ScInO3 [No. 12] was studied in DFT-PBEsol, where its calculated direct gap Eg,dir equals 2.938 eV.
Within DFT-PBEsol, CoPt6Si [No. 123] (at 1.5 GPa) is found to have a unit cell dimension a of 3.837 Å, a c-axis lattice parameter of 7.699 Å, a theoretical density of 18.42 g/cm^3, a mean distance to the closest neighbouring atom of 2.713 Å and a mean Co-site bond distance (CN = 12) of 2.715 Å.
LaAu3 [No. 123] was studied in PET-OMAD-S (machine-learned potential) (remark: without LO-TO splitting), where its highest phonon wavenumber at q = 0 (without LO–TO splitting) equals 120 1/cm.
SnTl2Se3 [No. 2] was studied in mBJ, where its directionally averaged hole effective mass (harmonic mean) equals 0.396 mₑ.
Within DFT-PBE, Ge2Si3 [R3m] (-1.2% biaxial strain in the (0001) plane) is found to have a unit cell dimension a of 3.894 Å, a c-axis lattice parameter of 48.49 Å, a theoretical density of 3.591 g/cm^3, a mean distance to the closest neighbouring atom of 2.387 Å, a d_min(Ge–first shell) of 2.396 Å and a distance from germanium to the furthest atom in its first coordination sphere of 2.479 Å.
Within DFT-PBE, SnGe [No. 194] is found to have a V/N of 25.1 A^3/atom.
Within DFT-PBE, Ti3NbO8 [No. 71] (remark: doubtful: it includes the strain energy of another functional's geometry) is found to have a formation enthalpy of -2.88 eV/atom.
L10 NiZn [P4/mmm] was studied in DFT-PBE, where its unit cell dimension a equals 2.715 Å, its c-axis lattice parameter equals 3.283 Å, its theoretical density equals 8.515 g/cm^3, its mean distance to the closest neighbouring atom equals 2.526 Å, its d_min(Zn–first shell) equals 2.526 Å and its distance from zinc to the furthest atom in its first coordination sphere equals 2.715 Å. Experimentally, it has a = 2.751, c = 3.211 Å (tetragonal).
Mn4Pb4PAs3 [No. 25] was studied in PW91, where its electronic DOS in a window of about ±0.4 eV centered on the Fermi energy equals 0.677 states/eV per atom and its largest local spin magnetic moment μ_spin equals 2.514 Bohr magnetons.
Ni4InGaSn2 [Pmmm] was studied in DFT-r2SCAN, where its calculated VBM–CBM gap equals 0.00 eV.
Within MACE-MPA-0 (machine-learned potential), Co6NbTa [No. 123] is found to have a Voigt–Reuss–Hill shear modulus of 114.7 GPa, a VRH Young's modulus of 296.5 GPa, an elastic stiffness coefficient c11 of 413.5 GPa, an elastic stiffness coefficient c12 of 119.0 GPa, an elastic stiffness coefficient c13 of 185.8 GPa and an elastic stiffness coefficient c33 of 338.4 GPa.
Within DFT (LDA), V3MoO8 [No. 8] is found to have a V/N of 11.0 A^3/atom.